Calculated properties

tetragonal Cd<sub>4</sub>S<sub>2</sub>TeSe (I-42m) by PBE+D3(BJ) → energy of mixing from Cd2SSe and Cd2STe in the P-4m2 structure 0.760 meV/atom